{"compound": "CuFe2Pt4Rh", "space_group": "P4mm, #99", "method": "r2SCAN", "partial DOS of Fe 3d states at EF per eV and Fe atom": 0.70, "partial DOS of Rh 4d states at EF per eV and Rh atom": 0.85, "partial DOS of Pt 5d states at EF per eV and Pt atom": 0.34, "partial DOS of Cu 3d states at EF per eV and Cu atom": 0.19}
{"compound": "LaS2Y", "space_group": "R3m, #160", "method": "r2SCAN", "partial DOS of La 5d states at EF per eV and La atom": 0.40, "partial DOS of La 4f states at EF per eV and La atom": 0.097, "partial DOS of Y 4d states at EF per eV and Y atom": 0.30, "partial DOS of S 3p states at EF per eV and S atom": 0.022}
{"compound": "Cu4TaZn5", "space_group": "P4/mmm, #123", "method": "r2SCAN", "partial DOS of Ta 5d states at EF per eV and Ta atom": 0.69, "partial DOS of Cu 3d states at EF per eV and Cu atom": 0.067, "partial DOS of Zn 3d states at EF per eV and Zn atom": 0.009}
{"compound": "CuIn2MnRh4", "space_group": "P4/mmm, #123", "method": "r2SCAN", "partial DOS of Mn 3d states at EF per eV and Mn atom": 0.27, "partial DOS of Rh 4d states at EF per eV and Rh atom": 0.85, "partial DOS of Cu 3d states at EF per eV and Cu atom": 0.28, "partial DOS of In 5s states at EF per eV and In atom": 0.034, "partial DOS of In 5p states at EF per eV and In atom": 0.15}